DFT results

[r2SCAN] Sc₄In₂C [I4/mmm, No. 139]: DOS near EF (about ±0.2 eV) = 0.669 states/eV per atom
[WC] NiCu₃ [Pm3̄m, No. 221]: DOS near EF (about ±0.2 eV) = 0.590 states/eV per atom, ⟨vF⟩ = 4.438 10⁵ m/s
[PBEsol+SOC] Pb₂FeWO₆ [Fm3̄m, No. 225]: DOS near EF (about ±0.2 eV) = 0.241 states/eV per atom, max. atomic spin moment ms = 3.688 μ_B, magnitude of the largest atomic orbital magnetic moment = 0.094 μ_B
[r²SCAN+SOC] TiHfWC₃ [Imm2, No. 44]: DOS near EF (about ±0.2 eV) = 0.288 states/eV per atom
[BEEF-vdW] Ta₂W₃Mo₂ [R3̄m, No. 166]: DOS near EF (about ±0.2 eV) = 0.414 states/eV per atom
[optB88-vdW] TaSi3C4 [P3m1]: DOS near EF (about ±0.2 eV) = 0.309 states/eV per atom
[r2SCAN] VNb₃CN₃ [P3m1, No. 156]: DOS near EF (about ±0.2 eV) = 0.402 states/eV per atom
[r2SCAN] Hf2NiAg [Fm-3m]: DOS near EF (about ±0.2 eV) = 1.107 states/eV per atom, ⟨vF⟩ = 3.472 10⁵ m/s
[HSE06] Sn2Ge5Si [R3m]: DOS near EF (about ±0.2 eV) = 0.073 states/eV per atom
[HISS] Rh₃Pt [I4/mmm, No. 139]: DOS near EF (about ±0.2 eV) = 0.909 states/eV per atom, ⟨vF⟩ = 5.626 10⁵ m/s
[PBEsol] CaLa₂YRu [P4/mmm, No. 123], on the lattice of SrLa2YRu: DOS near EF (about ±0.2 eV) = 1.081 states/eV per atom, polarization-averaged intraband plasma energy = 3.170 eV, Drude ħω_p (ab-plane component) = 3.184 eV, free-carrier plasma energy in the c direction = 3.142 eV, ⟨ρλ⟩ (orientational average) = 18.70 10⁻¹⁶ Ω m², bulk resistivity × MFP, basal plane = 19.29 10⁻¹⁶ Ω m²
[rev-vdW-DF2] FeCo₄Ge₃ [P4/mmm, No. 123]: DOS near EF (about ±0.2 eV) = 0.946 states/eV per atom, spin polarization P close to the Fermi level = -49.58 %, max. atomic spin moment ms = 2.732 μ_B